Task: estimate the DFT (r2SCAN) result for Ca1 O7 Si2 Ti1 (space group C2).
Answer: single-crystal elastic constant C11 298 GPa, single-crystal elastic constant C12 101 GPa, single-crystal elastic constant C13 120 GPa, single-crystal elastic constant C22 220 GPa, single-crystal elastic constant C23 127 GPa and single-crystal elastic constant C33 257 GPa

Q: What does DFT (r2SCAN) give for Ag1 Ga1 S2 (space group Pna2₁)?
A: The single-crystal elastic constant C11 is 90.4 GPa, the single-crystal elastic constant C12 is 54.6 GPa, the single-crystal elastic constant C13 is 48.4 GPa, the single-crystal elastic constant C22 is 96.4 GPa, the single-crystal elastic constant C23 is 50.9 GPa and the single-crystal elastic constant C33 is 117 GPa.

Task: estimate the r²SCAN+rVV10 and r²SCAN result for Ag2MgSnSe4 (space group I-4).
Answer: single-crystal elastic constant C11 61.8 GPa, single-crystal elastic constant C12 47.6 GPa, single-crystal elastic constant C13 47.0 GPa, single-crystal elastic constant C33 59.5 GPa, single-crystal elastic constant C44 15.7 GPa and single-crystal elastic constant C66 18.9 GPa

Task: estimate the DFT (r2SCAN) result for Ge2 O7 Sr1 Ti1 (space group C2).
Answer: single-crystal elastic constant C44 78.9 GPa, single-crystal elastic constant C55 79.9 GPa, single-crystal elastic constant C66 53.0 GPa, single-crystal elastic constant C15 7.7 GPa, single-crystal elastic constant C25 32.2 GPa and single-crystal elastic constant C35 17.9 GPa

Task: estimate the r²SCAN+rVV10 and r²SCAN result for ordered Mg₀.₅Zn₀.₅SnAs₂ (space group I4̄).
Answer: single-crystal elastic constant C16 -0.8 GPa

Task: estimate the DFT (r2SCAN) result for Bi1 Ca1 O3 (space group R3).
Answer: single-crystal elastic constant C15 3.4 GPa

Task: estimate the DFT (r2SCAN) result for RhPSe (space group P213).
Answer: single-crystal elastic constant C11 346 GPa, single-crystal elastic constant C12 65.9 GPa and single-crystal elastic constant C44 85.4 GPa

Q: What does r²SCAN+rVV10 and r²SCAN give for Ag2 Ba1 S2 Se2 Si1 (space group C2)?
A: The single-crystal elastic constant C44 is 20.9 GPa, the single-crystal elastic constant C55 is 16.1 GPa, the single-crystal elastic constant C66 is 13.4 GPa, the single-crystal elastic constant C15 is -12.7 GPa, the single-crystal elastic constant C25 is -4.3 GPa and the single-crystal elastic constant C35 is -10.4 GPa.

Q: What does DFT (r2SCAN) give for F7 Sm1 Zr1 (space group P2₁)?
A: The single-crystal elastic constant C11 is 98.4 GPa, the single-crystal elastic constant C12 is 60.7 GPa, the single-crystal elastic constant C13 is 25.5 GPa, the single-crystal elastic constant C22 is 68.0 GPa, the single-crystal elastic constant C23 is 17.4 GPa and the single-crystal elastic constant C33 is 133 GPa.

Task: estimate the r²SCAN+rVV10 and r²SCAN result for As1 B1 F1 H4 N1 O4 (space group Cc).
Answer: single-crystal elastic constant C44 23.9 GPa, single-crystal elastic constant C55 24.1 GPa, single-crystal elastic constant C66 35.5 GPa, single-crystal elastic constant C15 2.1 GPa, single-crystal elastic constant C25 -1.3 GPa and single-crystal elastic constant C35 -1.3 GPa

Q: What does r²SCAN+U and HSE06 give for Cs2V5O13 (space group I4mm)?
A: The single-crystal elastic constant C11 is 62.4 GPa, the single-crystal elastic constant C12 is 12.2 GPa, the single-crystal elastic constant C13 is 6.1 GPa, the single-crystal elastic constant C33 is 20.5 GPa, the single-crystal elastic constant C44 is 12.4 GPa and the single-crystal elastic constant C66 is 26.9 GPa.

Task: estimate the DFT (r2SCAN) result for monoclinic Ga₂S₃ (space group Cc).
Answer: single-crystal elastic constant C44 25.9 GPa, single-crystal elastic constant C55 24.8 GPa, single-crystal elastic constant C66 28.6 GPa, single-crystal elastic constant C15 8.8 GPa, single-crystal elastic constant C25 -10.3 GPa and single-crystal elastic constant C35 -4.1 GPa